Calculations on adsorbed SiHI2 on NiSi(111) (mixed Ni/Si termination, 2.6 Si/nm² preadsorbed) (slab area 1.16 × 10⁻¹⁴ cm² per cell) with RPBE//rev-vdW-DF2 (remark: the same calculation in rev-vdW-DF2 missed its lab check on clean surfaces) yield a formation energy (against HI(g), SiH4(g) and H2(g)) of -1.54 eV. With r2SCAN+rVV10//rev-vdW-DF2, we obtain for SiBr2N(CH3)2 adsorbed on Si-terminated TiSi(210) (axes b < c < a) (remark: the same calculation in rev-vdW-DF2 missed its lab check; some starts fell apart, so it may be short-lived) a formation energy (against CH4(g), NH3(g), SiH4(g), HBr(g) and H2(g)) of -1.83 eV. With DFT (r2SCAN), we obtain for an O vacancy near the interface of a SiO2 layer on the polar faces of GaN (a-SiO2/GaN(0001) Ga-face, interface 1, 3.6 Å into the a-SiO2, site bonded to 2 Si, EF = E_VBM(GaN), O2 molecule reference) (remark: one site in one model; a nearby site is lower; a lower state of another sort isn't counted; not checked against measurements) a formation energy (charge +1) of 4.61 eV. Calculations on interstitial oxygen in amorphous indium gallium zinc oxide (In:Ga:Zn = 10:1:1) (at a site where it rests at charge 0 as a peroxide ion, with O bonded to In at 2.28 Å, In at 2.28 Å, and O bonded to Ga at 1.92 Å, In at 2.23 Å, In at 2.60 Å, Fermi level at the conduction band minimum, against ½O2) with DD-PBE0 (remark: a learned potential made the glass; not checked against measurements, and a related check on crystals missed; one site in one model) yield a formation energy (charge 0) of 1.00 eV. Calculations on Al(CH3CH(CH2)CH3)2(ads) on Al3Ti(110) (Al termination) with RPBE//rev-vdW-DF2 (remark: the same calculation in rev-vdW-DF2 missed its lab check; some starts fell apart, so it may be short-lived) yield a formation energy (against Al(s), CH4(g) and H2(g)) of 6.22 eV. Calculations on O interstitial in amorphous Ga-Zn-O (Ga:Zn = 5:1) (site relaxing to a peroxide at q = 0, d(O–Ga) = 2.06, 2.07 Å on the first O and 1.93, 2.06 Å on the second, EF = E_CBM, μ_O = ½E(O2)) with hybrid DFT (HSE06) (remark: a learned potential made the glass; not checked against measurements, and a related check on crystals missed; one site in one model) yield a formation energy (charge 0) of 0.73 eV and a formation energy (charge -2) of -2.55 eV. With r2SCAN+rVV10//rev-vdW-DF2, we obtain for AlClI adsorbed on the Al/Co termination of CoAl(110) (remark: the same calculation in rev-vdW-DF2 missed its lab check; a bond is so stretched that an adsorbate may be little more than its pieces; some starts fell apart, so it may be short-lived; the slab's lower magnetic state isn't used) a formation energy (against Al(s), HCl(g), HI(g) and H2(g)) of -4.99 eV. Calculations on CH2CHCH adsorbate on Ni-terminated δ-Ni2Si(100) (lattice axes b < a < c) with RPBE//rev-vdW-DF2 (remark: the same calculation in rev-vdW-DF2 missed its lab check) yield a formation energy (against CH4(g) and H2(g)) of 3.85 eV. Calculations on atomic N adsorbed on Rh(111) precovered with 6.0 N per nm² (1.01 nm² cell) with RPBE//rev-vdW-DF2 (remark: the same calculation in rev-vdW-DF2 missed its lab check on clean surfaces; the layer rearranges into a lower form than its reference) yield a formation energy (against NH3(g) and H2(g)) of 1.55 eV and a change in adsorption energy from the clean surface (positive if weaker) of 0.78 eV. With optB88-vdW//rev-vdW-DF2, we obtain for CH2CHCO_ads on ruthenium (0001) (remark: the same calculation in rev-vdW-DF2 missed its lab check; some starts fell apart, so it may be short-lived) a formation energy (against CH4(g), H2O(g) and H2(g)) of 2.52 eV. With optB88-vdW//rev-vdW-DF2, we obtain for RuCl adsorbed on Al-terminated RuAl(100) precovered with 5.6 C per nm² (slab area 1.07 × 10⁻¹⁴ cm² per cell) (remark: the same calculation in rev-vdW-DF2 missed its lab check on clean surfaces; the surface itself rearranges; the layer rearranges into a higher form than its reference, and a lower one may exist) a formation energy (against Ru(s), HCl(g) and H2(g)) of -1.32 eV and a change in adsorption energy from the clean surface (positive if weaker) of -0.65 eV. Calculations on MoI adsorbed on Mo(110) with optB88-vdW//rev-vdW-DF2 (remark: the same calculation in rev-vdW-DF2 missed its lab check; some starts fell apart, so it may be short-lived) yield a formation energy (against Mo(s), HI(g) and H2(g)) of -1.51 eV.